Computed values

| compound | space group | method | mean atomic volume [Å^3/atom] |
|---|---|---|---|
| FeMoSi | Pnma, #62 | DFT (r2SCAN) | 13.1 |
| Ag2MgGd | Fm-3m, #225 | DFT (PBE) | 22.1 |
| KBaNbTcO6 | F-43m | DFT (r2SCAN) | 12.9 |
| TlLuLi | P6_3/mmc, #194 | DFT (r2SCAN) | 22.3 |